## rhombohedral Mg2SSe(11-20) (space group #160), 6.2 Å film
PBE results
EA: 3.21 eV

## wurtzite zinc sulphide(10-10) (space group #186), 13.0 Å film
SevenNet-0 (machine-learned potential) results
specific surface energy: 0.43 J m⁻²